According to r²SCAN, Cu3In (P63/mmc) has a formation enthalpy of -0.01 eV atom⁻¹.

According to HSE, BaAg2SiS4 (I222) has a minimum direct CB1–CB2 splitting near the CBM (HSE06, up to 5 eV) of 1.37 eV.